First-principles data

compound & system & method & remark & result \\
\hline
Mo(110), with half a layer of O in threefold hollows (2×1) & etch step HCl(g) → Cl (on 3 Mo) + H (on 1 O) (HCl splitting its H-Cl bond, starting over Mo and O), 1.12 nm² cell & rev-vdW-DF2//r²SCAN+rVV10 & not checked against measurements & adsorption energy before reaction (negative if bound) -0.34 eV; reaction energy (from the separated reactants to the product) -1.31 eV \\
C at the Ir(111)/α-quartz SiO$_{2}$(0001) coincidence interface with O-terminated SiO$_{2}$ & solute coverage 1 atom per 0.83 nm², 13:4 coincidence cell, 13.9° rotation, SiO$_{2}$ strained -0.4% and -0.4% & DFT (r2SCAN) & not checked against measurements; an idealized interface, with no sites tried inside the SiO2; the partner has distorted; a lower, rearranged form isn't counted & segregation energy from an interstitial site in bulk Ir (negative if bound) (most stable site) -2.32 eV \\
Hf adatom on free-standing 1H-MoSe$_{2}$ monolayer with a Mo monovacancy & - & r²SCAN+rVV10 & not checked against measurements; a trap on the path costs more to leave; leaving the opening costs more & barrier to pass through the sheet from where it lands 0.06 eV \\
amorphous InGaZnO4 & Ga atom (with a share of the trapped electrons; neighbours O at 1.96, 2.04, 2.10 and 2.20 Å; nearest metal In at 2.74 Å; 3.24 Å from the defect) at interstitial H (charge -1; as a hydroxyl; nearest metals Ga at 2.5 Å, Ga at 2.7 Å, In at 2.8 Å, Ga at 3.2 Å and Zn at 3.2 Å) & LAK ΔSCF on r²SCAN geometries & not checked against measurements; a learned potential made the glass; it may ionize in a larger cell; metals trap two of the electrons, and in HSE06 such forms are almost never as stable as charge +1; includes a lasting rearrangement of the glass; without the cell's charged background, about 0.2 eV higher per unit of positive charge & core-level Ga 2p binding-energy shift (relative to its element's mean in the defect-free film) -0.51 eV \\
gas-phase formation of SiCl$_{3}$I and H$_{2}$ from SiHCl$_{3}$ and HI by protonolysis & - & ωB97X-D3(BJ) & - & Si-H distance (reacting bond in the first reactant) 1.47 Å; Si-H Mayer bond order (reacting bond in the first reactant) 0.94; Hirshfeld charge on the Si in the first reactant 0.35 e; H-I distance (reacting bond in the second reactant) 1.61 Å; H-I Mayer bond order (reacting bond in the second reactant) 0.99 \\
N on O's site in amorphous Ga-Zn oxide (Ga:Zn = 1:5) & at an O site originally bonded to Ga at 1.84 Å, Zn at 1.96 Å, Zn at 2.06 Å, Zn at 2.15 Å & DFT (r2SCAN) & a learned potential made the glass; not checked against measurements, and a related check on crystals missed; one site in one model & reaction energy of filling the O vacancy (negative if favourable) (from ½N2, charge 0 when empty and -1 when filled, Fermi level at the conduction band minimum) -0.15 eV; reaction energy of filling the O vacancy (negative if favourable) (from ½N2, charge +2 when empty and -1 when filled, Fermi level at the conduction band minimum) -1.24 eV \\
4H-carborundum & v$_\text{C}$–Mg$_\text{Si}$ complex, hk pair with h on the C sublattice and k on the Si sublattice, net magnetic moment 0 μB when the charge is 0 and 1 μB when it is -1 & DFT (r2SCAN) & from an extrapolated curve; such barriers missed their lab check, and real ones can be far lower & classical capture barrier from the configuration-coordinate curves (electron capture at charge 0) 0.10 eV \\
amorphous HfO$_{2}$ surface bearing 6.7 OH groups per nm² & reaction OH* + CF3C2H4SH → C3H4F3S* + H2O, 1.19 nm² surface unit cell & HSE06-D3(BJ)//r²SCAN+rVV10 & r2SCAN+rVV10 missed its lab check on barriers; one patch of a glass that a learned potential made & activation barrier (from the adsorbed state) 0.15 eV; transition-state energy (relative to the separated reactants) -0.99 eV \\